We ran r2SCAN+rVV10 on F-43m BP(110) on F-43m ZnS(110) and found that its ideal work of separation (W_sep) is 1.02 J/m^2, its shortest distance across the interface is 1.93 angstrom and its interface dipole potential step ΔV is 0.89 eV.
We ran DFT-r2SCAN on Cu in Ag at 700 K and found that its grain-boundary segregation free energy ΔG_seg is -0.196 eV, its grain boundary segregation energy for the lowest-energy site is -0.310 eV and its solute misfit volume is -5.383 Å3.
When MoGe2(100)/WSe2(0001) is calculated with r2SCAN+rVV10 (remark: this method failed a lab check: work of separation), the ideal work of separation (W_sep) is 0.39 J/m^2.
When Ge(110) with a ScNiGa2 overlayer is calculated with DFT-r2SCAN, the specific interfacial energy is 0.62 J/m^2.
When Pnma TiSi(001) on R-3m PtCoO2(0001) is calculated with r2SCAN+rVV10, the ideal work of separation (W_sep) is 5.80 J/m^2, the shortest distance across the interface is 2.28 angstrom and the V_CPD is -1.30 eV.
When the TaN-terminated Ta2N(10−11)–Cu3Au(111) interface is calculated with r2SCAN+rVV10, the separation work is 2.49 J/m^2, the work of adhesion (capped at twice the metal surface energy) is 2.49 J/m^2, the contact angle (CA) is 58 deg and the interface spacing is 1.98 angstrom.
When polar orthorhombic ZrO2(100)/Ta(100) is calculated with r2SCAN+rVV10 (remark: this method missed its lab check), the static dielectric constant κ of the film's parent bulk crystal perpendicular to the interface is 21.5 and the optical permittivity ε_opt of the film material (bulk crystal, along the film normal) is 4.96.
When the Ga-terminated Ti2GaC(0001)–Sr(111) interface is calculated with r2SCAN+rVV10, the separation work is 1.83 J/m^2, the work of adhesion (capped at twice the metal surface energy) is 0.86 J/m^2, the contact angle (CA) is 0 deg and the interface spacing is 2.40 angstrom.